First-principles data

DFT (PBEsol) gives Ni2GaO4 [Fd-3m] an energy of formation of -1.17 eV/atom.

r2SCAN meta-GGA gives TaNiB (tantalum nickel boride) [P-62m, hexagonal] an energy of formation of -0.60 eV/atom.

r²SCANh predicts that Ag24SbO4(PO4)7 [I23, cubic] has an energy of formation of -1.18 eV/atom.

r2SCAN meta-GGA predicts that intermetallic Y7Pd40PtSn8 [I4/mmm, tetragonal] (no spin) has an energy of formation of -0.65 eV/atom.

HSEsol predicts that Cs12BiHg12Sb11Se36 [Cm, monoclinic] has an energy of formation of -0.62 eV/atom.

r2SCAN meta-GGA predicts that MgGaF5 [P-1] has an energy of formation of -3.26 eV/atom.

r2SCAN meta-GGA predicts that intermetallic ZrNi4Au [F-43m, cubic] has an energy of formation of -0.43 eV/atom.

HSE06 hybrid DFT predicts that Ag8PdGa7O16 [C2/m] has an energy of formation of -1.15 eV/atom.

r2SCAN meta-GGA gives SrGd2BeO5 (strontium gadolinium beryllium oxide) [Pnma, orthorhombic] an energy of formation of -3.30 eV/atom.

r²SCAN+rVV10 gives Cd2AuGaSe2S2 [Cm, monoclinic] an energy of formation of -0.51 eV/atom.

r2SCAN meta-GGA predicts that LaNi3Ge2 [P63/mmc] has an energy of formation of -0.58 eV/atom.

r2SCAN meta-GGA predicts that Hf3CS3 [I4_132, cubic] has an energy of formation of -1.62 eV/atom.

r²SCAN+rVV10 predicts that PrSeF [P4/nmm] has an energy of formation of -3.27 eV/atom.

HSE06 hybrid DFT gives Pb7Ni8AlI8O48 [P1, triclinic] an energy of formation of -0.73 eV/atom.

r2SCAN meta-GGA gives alpha-calcium an energy of formation of 0.00 eV/atom.

r2SCAN meta-GGA predicts that Hf3Se2 [P63/mmc] has an energy of formation of -1.09 eV/atom.

r2SCAN meta-GGA gives SrGa2Br6 (strontium gallium bromide) [P4_2/m, tetragonal] an energy of formation of -1.42 eV/atom.

HSE06 hybrid DFT predicts that CuMg30AlO32 (copper magnesium aluminum oxide) [P4/mmm, tetragonal] has an energy of formation of -2.74 eV/atom.

r2SCAN meta-GGA predicts that Sc2NbCrC3 (scandium niobium chromium carbide) [Cmcm, orthorhombic] has an energy of formation of -0.55 eV/atom.

r2SCAN meta-GGA predicts that Sc2Cu2Si3 (scandium copper silicide) [Cmcm, orthorhombic] has an energy of formation of -0.63 eV/atom.

r²SCAN+rVV10 predicts that In5Bi2Te [Cm] has an energy of formation of -0.09 eV/atom.

r²SCAN+D4 predicts that Si2S [Cmcm, orthorhombic] has an energy of formation of -0.28 eV/atom.

r²SCAN+rVV10 gives Ca2AlNbO6 (calcium aluminum niobium oxide) [Fm-3m, cubic] an energy of formation of -3.30 eV/atom.

r²SCAN+U predicts that Ba7CaLa16Cu4Pt4O40 [P1, triclinic] has an energy of formation of -2.96 eV/atom.